Simulation summary

compound; space group; case; theory; remark; result
BiSbSeTe2; R3m, No. 160; sheet, number of layers: 1; RPBE+D3; -; E_vac − E_VBM 5.12 eV
SnGeSeTe; P2_1/m, No. 11; sheet, number of layers: 1; LDA; doubtful: it includes the strain energy of another functional's geometry; formation energy -0.03 eV per atom
Hf3ZrC4; Pm-3m; -; GGA-PBE; -; electronic DOS in a window of about ±0.4 eV centered on the Fermi energy 0.149 states/eV per atom
Al2SeS; -; As_Se defect in a sheet, sublattice concentration 1/9; LDA; doubtful: it includes the strain energy of another functional's geometry; substitution energy E_sub 2.19 eV
Al2PAs (11-20) surface; R3m, No. 160; 7.9-Å-thick slab; GGA-PBEsol; -; E_vac − E_VBM 5.55 eV
GaAlInYO6; R3, No. 146; -; r²SCAN; -; "elastic stiffness constant C33 213.2 GPa; elastic stiffness constant C44 84.80 GPa; max. Γ phonon freq. (computed cell) 706.8 1/cm; mixing enthalpy with respect to R3 In2AlGaO6 and R3 Y2AlGaO6 20.48 meV per atom; Voigt-Reuss-Hill Poisson ratio ν_VRH 0.276; polycrystalline longitudinal sound velocity 6.870 km s⁻¹"
WSiC2; R3m; neutral Si vacancy, 28-atom cell, from the pure elements; GGA-PBEsol; -; E_form 3.91 eV
MoWSe2Te2; P-6m2, No. 187; -; rev-vdW-DF2; -; "theoretical largest energy gap near the Fermi level 0.757 eV; theoretical energy separation between the highest filled and lowest empty states 0.757 eV"